First-principles data

At the r2SCAN+U level, rhombohedral YCr(BO₃)₂ [R3̄] (remark: the magnetic order is undecided) shows a total magnetic moment per atom of 0.30 Bohr magnetons per atom. According to r2SCAN+U, monoclinic ZnFe₄F₁₄ [C2] has a total magnetic moment per atom of 0.00 Bohr magnetons per atom. According to r2SCAN+U, rhombohedral Cs₄Mn₃V₄O₁₅ [R3̄] has a total magnetic moment per atom of 0.00 Bohr magnetons per atom. At the r2SCAN level, orthorhombic Na₄Al₂Si₄O₁₂(O₂) [Fmm2] shows a total magnetic moment per atom of 0.00 Bohr magnetons per atom.